Sr2AgAl3 (space group Cm) was studied in DFT (r2SCAN), where its Drude plasma frequency calculated with r2SCAN equals 3.52 eV, its electrical resistivity of a square nanowire 8 nm wide at 300 K (r2SCAN) equals 47.7 micro-ohm cm, its phonon contribution to the electrical resistivity at 77 K (Ziman formula) equals 8.02 micro-ohm cm, its r2SCAN Drude scattering time τ at 300 K equals 8.1 fs, its r2SCAN relative temperature coefficient of the electron-phonon resistivity, d(ln ρ)/dT, at 300 K equals 0.361 % per K and its r2SCAN electrical resistivity anisotropy ratio (max/min) equals 2.82.
trigonal intermetallic LiRhBi2 (space group P-3m1, #164) was studied in the bands' velocities (r2SCAN, with PBEsol's spin-orbit correction), where its Drude plasma frequency calculated with r2SCAN equals 4.89 eV.
Within the bands' velocities (r2SCAN, with PBEsol's spin-orbit correction), rhombohedral intermetallic Pt3Cd2In2 (space group R-3m, #166) (spin-orbit: if heavy) is found to have a Drude plasma frequency calculated with r2SCAN of 5.14 eV.
Cu3AsSe4 (space group I-42m) was studied in DFT (r2SCAN), where its Drude plasma frequency calculated with r2SCAN equals 1.87 eV, its electrical resistivity of a square nanowire 8 nm wide at 300 K (r2SCAN) equals 126.0 micro-ohm cm, its phonon contribution to the electrical resistivity at 77 K (Ziman formula) equals 13.03 micro-ohm cm, its r2SCAN Drude scattering time τ at 300 K equals 20.0 fs, its r2SCAN relative temperature coefficient of the electron-phonon resistivity, d(ln ρ)/dT, at 300 K equals 0.352 % per K and its r2SCAN electrical resistivity anisotropy ratio (max/min) equals 1.23.
hexagonal intermetallic YAgSn (space group P6_3mc, #186) was studied in DFT (r2SCAN), where its Drude plasma frequency calculated with r2SCAN equals 1.81 eV, its electrical resistivity of a square nanowire 8 nm wide at 300 K (r2SCAN) equals 89.3 micro-ohm cm, its phonon contribution to the resistivity at 77 K (Ziman formula, r2SCAN meta-GGA) equals 6.02 micro-ohm cm, its r2SCAN Drude scattering time τ at 300 K equals 46.4 fs, its r2SCAN relative temperature coefficient of the electron-phonon resistivity, d(ln ρ)/dT, at 300 K equals 0.350 % per K and its r2SCAN electrical resistivity anisotropy ratio (max/min) equals 2.92.
tetragonal yttrium tin telluride (Y5SnTe4) (space group I4/m, #87) was studied in DFT (r2SCAN), where its Drude plasma frequency calculated with r2SCAN equals 4.30 eV, its electrical resistivity of a square nanowire 8 nm wide at 300 K (r2SCAN) equals 43.1 micro-ohm cm, its phonon contribution to the resistivity at 77 K (Ziman formula, r2SCAN meta-GGA) equals 6.34 micro-ohm cm, its r2SCAN Drude scattering time τ at 300 K equals 8.2 fs, its r2SCAN relative temperature coefficient of the electron-phonon resistivity, d(ln ρ)/dT, at 300 K equals 0.347 % per K and its r2SCAN electrical resistivity anisotropy ratio (max/min) equals 1.13.
RbLa3Se4 (space group P63/mmc) was studied in DFT (r2SCAN), where its Drude plasma frequency calculated with r2SCAN equals 2.61 eV, its electrical resistivity of a square nanowire 8 nm wide at 300 K (r2SCAN) equals 72.2 micro-ohm cm, its phonon contribution to the electrical resistivity at 77 K (Ziman formula) equals 15.72 micro-ohm cm, its r2SCAN Drude scattering time τ at 300 K equals 9.2 fs, its r2SCAN relative temperature coefficient of the electron-phonon resistivity, d(ln ρ)/dT, at 300 K equals 0.345 % per K and its r2SCAN electrical resistivity anisotropy ratio (max/min) equals 19.01.
Within DFT (r2SCAN), orthorhombic neodymium copper tin germanide (Nd3Cu4Sn2Ge2) (space group Immm, #71) is found to have a Drude plasma frequency calculated with r2SCAN of 2.95 eV, an electrical resistivity of a square nanowire 8 nm wide at 300 K (r2SCAN) of 31.1 micro-ohm cm, a phonon contribution to the resistivity at 77 K (Ziman formula, r2SCAN meta-GGA) of 4.03 micro-ohm cm, a r2SCAN Drude scattering time τ at 300 K of 24.8 fs, a r2SCAN relative temperature coefficient of the electron-phonon resistivity, d(ln ρ)/dT, at 300 K of 0.353 % per K and a ratio of the resistivity along the least conductive direction to that along the most conductive of 2.58.
Within the bands' velocities (r2SCAN, with PBEsol's spin-orbit correction), trigonal nickel gold antimonide (NiAuSb2) (space group P-3m1, #164) is found to have a Drude plasma frequency calculated with r2SCAN of 5.89 eV.
Within DFT (r2SCAN), orthorhombic zirconium aluminum nitride (Zr4AlN2) (space group Cmcm, #63) is found to have a Drude plasma frequency calculated with r2SCAN of 3.27 eV, an electrical resistivity of a square nanowire 8 nm wide at 300 K (r2SCAN) of 29.6 micro-ohm cm, a phonon contribution to the resistivity at 77 K (Ziman formula, r2SCAN meta-GGA) of 4.51 micro-ohm cm, a r2SCAN Drude scattering time τ at 300 K of 11.1 fs, a r2SCAN relative temperature coefficient of the electron-phonon resistivity, d(ln ρ)/dT, at 300 K of 0.408 % per K and a r2SCAN electrical resistivity anisotropy ratio (max/min) of 3.92.
Within DFT (r2SCAN), orthorhombic intermetallic CuGa3 (space group Immm, #71) is found to have a Drude plasma frequency calculated with r2SCAN of 7.44 eV, an electrical resistivity of a square nanowire 8 nm wide at 300 K (r2SCAN) of 20.6 micro-ohm cm, a phonon contribution to the resistivity at 77 K (Ziman formula, r2SCAN meta-GGA) of 2.43 micro-ohm cm, a r2SCAN Drude scattering time τ at 300 K of 7.0 fs, a r2SCAN relative temperature coefficient of the electron-phonon resistivity, d(ln ρ)/dT, at 300 K of 0.350 % per K and a r2SCAN electrical resistivity anisotropy ratio (max/min) of 1.51.
Within DFT (r2SCAN), monoclinic intermetallic La2Dy3Pt4 (space group P2_1/c, #14) is found to have a Drude plasma frequency calculated with r2SCAN of 2.14 eV, an electrical resistivity of a square nanowire 8 nm wide at 300 K (r2SCAN) of 151.2 micro-ohm cm, a phonon contribution to the resistivity at 77 K (Ziman formula, r2SCAN meta-GGA) of 35.81 micro-ohm cm, a r2SCAN Drude scattering time τ at 300 K of 6.6 fs, a r2SCAN relative temperature coefficient of the electron-phonon resistivity, d(ln ρ)/dT, at 300 K of 0.341 % per K and a ratio of the resistivity along the least conductive direction to that along the most conductive of 1.76.
Within the bands' velocities (r2SCAN, with PBEsol's spin-orbit correction), AgSbTe (space group C2/m) is found to have a Drude plasma frequency calculated with r2SCAN of 1.81 eV.
hexagonal terbium lead nitride (Tb2PbN) (space group P6_3/mmc, #194) was studied in DFT (r2SCAN), where its Drude plasma frequency calculated with r2SCAN equals 3.89 eV, its electrical resistivity of a square nanowire 8 nm wide at 300 K (r2SCAN) equals 34.0 micro-ohm cm, its phonon contribution to the resistivity at 77 K (Ziman formula, r2SCAN meta-GGA) equals 4.70 micro-ohm cm, its r2SCAN Drude scattering time τ at 300 K equals 12.1 fs, its phonon-limited TCR at 300 K equals 0.366 % per K and its r2SCAN electrical resistivity anisotropy ratio (max/min) equals 6.03.
Within DFT (r2SCAN), monoclinic intermetallic Mg5Cd2In5 (space group C2/m, #12) is found to have a Drude plasma frequency calculated with r2SCAN of 6.86 eV, an electrical resistivity of a square nanowire 8 nm wide at 300 K (r2SCAN) of 25.3 micro-ohm cm, a phonon contribution to the resistivity at 77 K (Ziman formula, r2SCAN meta-GGA) of 2.95 micro-ohm cm, a r2SCAN Drude scattering time τ at 300 K of 7.4 fs, a r2SCAN relative temperature coefficient of the electron-phonon resistivity, d(ln ρ)/dT, at 300 K of 0.345 % per K and a ratio of the resistivity along the least conductive direction to that along the most conductive of 1.28.
rhombohedral Zr2CN (space group R-3m, #166) was studied in DFT (r2SCAN), where its Drude plasma frequency calculated with r2SCAN equals 6.55 eV, its electrical resistivity of a square nanowire 8 nm wide at 300 K (r2SCAN) equals 26.9 micro-ohm cm, its phonon contribution to the resistivity at 77 K (Ziman formula, r2SCAN meta-GGA) equals 0.80 micro-ohm cm, its r2SCAN Drude scattering time τ at 300 K equals 8.9 fs, its r2SCAN relative temperature coefficient of the electron-phonon resistivity, d(ln ρ)/dT, at 300 K equals 0.475 % per K and its ratio of the resistivity along the least conductive direction to that along the most conductive equals 1.04.
monoclinic intermetallic Sc3CuGa3 (space group C2/m, #12) was studied in DFT (r2SCAN), where its Drude plasma frequency calculated with r2SCAN equals 2.55 eV, its electrical resistivity of a square nanowire 8 nm wide at 300 K (r2SCAN) equals 62.0 micro-ohm cm, its phonon contribution to the electrical resistivity at 77 K (Ziman formula) equals 9.08 micro-ohm cm, its r2SCAN Drude scattering time τ at 300 K equals 12.0 fs, its r2SCAN relative temperature coefficient of the electron-phonon resistivity, d(ln ρ)/dT, at 300 K equals 0.366 % per K and its r2SCAN electrical resistivity anisotropy ratio (max/min) equals 2.25.
hexagonal zirconium aluminum antimonide (Zr5AlSb3) (space group P6_3/mcm, #193) was studied in the bands' velocities (r2SCAN, with PBEsol's spin-orbit correction), where its Drude plasma frequency calculated with r2SCAN equals 2.15 eV.
Sc4ZrN4 (space group I4/m) was studied in DFT (r2SCAN), where its Drude plasma frequency calculated with r2SCAN equals 3.33 eV, its electrical resistivity of a square nanowire 8 nm wide at 300 K (r2SCAN) equals 47.7 micro-ohm cm, its phonon contribution to the resistivity at 77 K (Ziman formula, r2SCAN meta-GGA) equals 1.32 micro-ohm cm, its r2SCAN Drude scattering time τ at 300 K equals 16.3 fs, its r2SCAN relative temperature coefficient of the electron-phonon resistivity, d(ln ρ)/dT, at 300 K equals 0.485 % per K and its r2SCAN electrical resistivity anisotropy ratio (max/min) equals 1.65.
tetragonal La2SbO (space group P4/nmm, #129) was studied in DFT (r2SCAN), where its Drude plasma frequency calculated with r2SCAN equals 3.24 eV, its electrical resistivity of a square nanowire 8 nm wide at 300 K (r2SCAN) equals 43.8 micro-ohm cm, its phonon contribution to the resistivity at 77 K (Ziman formula, r2SCAN meta-GGA) equals 8.16 micro-ohm cm, its r2SCAN Drude scattering time τ at 300 K equals 10.1 fs, its r2SCAN relative temperature coefficient of the electron-phonon resistivity, d(ln ρ)/dT, at 300 K equals 0.363 % per K and its r2SCAN electrical resistivity anisotropy ratio (max/min) equals 7.97.
monoclinic ordered Hf1.5Zr0.5N (space group C2/m, #12) was studied in DFT (r2SCAN), where its Drude plasma frequency calculated with r2SCAN equals 3.40 eV, its electrical resistivity of a square nanowire 8 nm wide at 300 K (r2SCAN) equals 70.5 micro-ohm cm, its phonon contribution to the resistivity at 77 K (Ziman formula, r2SCAN meta-GGA) equals 8.69 micro-ohm cm, its Drude scattering time τ at 300 K equals 6.99 fs, its r2SCAN relative temperature coefficient of the electron-phonon resistivity, d(ln ρ)/dT, at 300 K equals 0.387 % per K and its r2SCAN electrical resistivity anisotropy ratio (max/min) equals 1.54.
Ho2Pt8B (space group Amm2) was studied in DFT (r2SCAN), where its Drude plasma frequency calculated with r2SCAN equals 3.95 eV, its electrical resistivity of a square nanowire 8 nm wide at 300 K (r2SCAN) equals 26.7 micro-ohm cm, its phonon contribution to the resistivity at 77 K (Ziman formula, r2SCAN meta-GGA) equals 6.71 micro-ohm cm, its r2SCAN Drude scattering time τ at 300 K equals 9.7 fs, its r2SCAN relative temperature coefficient of the electron-phonon resistivity, d(ln ρ)/dT, at 300 K equals 0.348 % per K and its r2SCAN electrical resistivity anisotropy ratio (max/min) equals 3.28.
Within DFT (r2SCAN), orthorhombic Er2GeSi2 (space group Immm, #71) is found to have a Drude plasma frequency calculated with r2SCAN of 4.10 eV, an electrical resistivity of a square nanowire 8 nm wide at 300 K (r2SCAN) of 32.1 micro-ohm cm, a phonon contribution to the resistivity at 77 K (Ziman formula, r2SCAN meta-GGA) of 4.12 micro-ohm cm, a r2SCAN Drude scattering time τ at 300 K of 12.2 fs, a phonon-limited TCR at 300 K of 0.363 % per K and a r2SCAN electrical resistivity anisotropy ratio (max/min) of 1.77.
Within the bands' velocities (r2SCAN, with PBEsol's spin-orbit correction), tetragonal LaIrPO (space group P4/nmm, #129) is found to have a Drude plasma frequency calculated with r2SCAN of 3.23 eV.
tetragonal Nd3Co2B2N3 (space group I4/mmm, #139) was studied in DFT (r2SCAN), where its Drude plasma frequency calculated with r2SCAN equals 2.66 eV, its electrical resistivity of a square nanowire 8 nm wide at 300 K (r2SCAN) equals 70.2 micro-ohm cm, its phonon contribution to the electrical resistivity at 77 K (Ziman formula) equals 4.35 micro-ohm cm, its r2SCAN Drude scattering time τ at 300 K equals 16.4 fs, its r2SCAN relative temperature coefficient of the electron-phonon resistivity, d(ln ρ)/dT, at 300 K equals 0.434 % per K and its r2SCAN electrical resistivity anisotropy ratio (max/min) equals 1.42.
rhombohedral ordered Hf0.75Zr2.25O (space group R32, #155) was studied in the bands' velocities (r2SCAN, with PBEsol's spin-orbit correction), where its Drude plasma frequency calculated with r2SCAN equals 1.59 eV.
Within DFT (r2SCAN), orthorhombic scandium nickel germanide (Sc2Ni2Ge3) (space group Cmcm, #63) is found to have a Drude plasma frequency calculated with r2SCAN of 2.32 eV, an electrical resistivity of a square nanowire 8 nm wide at 300 K (r2SCAN) of 62.4 micro-ohm cm, a phonon contribution to the resistivity at 77 K (Ziman formula, r2SCAN meta-GGA) of 8.64 micro-ohm cm, a r2SCAN Drude scattering time τ at 300 K of 14.8 fs, a r2SCAN relative temperature coefficient of the electron-phonon resistivity, d(ln ρ)/dT, at 300 K of 0.369 % per K and a ratio of the resistivity along the least conductive direction to that along the most conductive of 2.41.
monoclinic intermetallic Th5Pd2 (space group C2/c, #15) was studied in DFT (r2SCAN), where its Drude plasma frequency calculated with r2SCAN equals 2.43 eV, its electrical resistivity of a square nanowire 8 nm wide at 300 K (r2SCAN) equals 171.4 micro-ohm cm, its phonon contribution to the resistivity at 77 K (Ziman formula, r2SCAN meta-GGA) equals 36.00 micro-ohm cm, its r2SCAN Drude scattering time τ at 300 K equals 5.3 fs, its r2SCAN relative temperature coefficient of the electron-phonon resistivity, d(ln ρ)/dT, at 300 K equals 0.339 % per K and its r2SCAN electrical resistivity anisotropy ratio (max/min) equals 1.25.
Within DFT (r2SCAN), cubic praseodymium neodymium selenide (PrNd6Se8) (space group Fm-3m, #225) is found to have a Drude plasma frequency calculated with r2SCAN of 4.06 eV, an electrical resistivity of a square nanowire 8 nm wide at 300 K (r2SCAN) of 55.6 micro-ohm cm, a phonon contribution to the electrical resistivity at 77 K (Ziman formula) of 8.89 micro-ohm cm, a r2SCAN Drude scattering time τ at 300 K of 6.9 fs, a r2SCAN relative temperature coefficient of the electron-phonon resistivity, d(ln ρ)/dT, at 300 K of 0.345 % per K and a r2SCAN electrical resistivity anisotropy ratio (max/min) of 1.00.
Within DFT (r2SCAN), rhombohedral intermetallic Cu4Zn3Ga2 (space group R-3m, #166) is found to have a Drude plasma frequency calculated with r2SCAN of 8.04 eV, an electrical resistivity of a square nanowire 8 nm wide at 300 K (r2SCAN) of 17.1 micro-ohm cm, a phonon contribution to the resistivity at 77 K (Ziman formula, r2SCAN meta-GGA) of 1.31 micro-ohm cm, a r2SCAN Drude scattering time τ at 300 K of 10.8 fs, a r2SCAN relative temperature coefficient of the electron-phonon resistivity, d(ln ρ)/dT, at 300 K of 0.352 % per K and a r2SCAN electrical resistivity anisotropy ratio (max/min) of 1.25.
Within the bands' velocities (r2SCAN, with PBEsol's spin-orbit correction), tetragonal intermetallic PtPb2 (space group I4/mcm, #140) is found to have a Drude plasma frequency calculated with r2SCAN of 4.51 eV.
monoclinic niobium oxide (Nb2O3) (space group C2/c, #15) was studied in DFT (r2SCAN), where its Drude plasma frequency calculated with r2SCAN equals 1.95 eV, its electrical resistivity of a square nanowire 8 nm wide at 300 K (r2SCAN) equals 82.3 micro-ohm cm, its phonon contribution to the resistivity at 77 K (Ziman formula, r2SCAN meta-GGA) equals 4.99 micro-ohm cm, its r2SCAN Drude scattering time τ at 300 K equals 19.0 fs, its r2SCAN relative temperature coefficient of the electron-phonon resistivity, d(ln ρ)/dT, at 300 K equals 0.455 % per K and its ratio of the resistivity along the least conductive direction to that along the most conductive equals 4.48.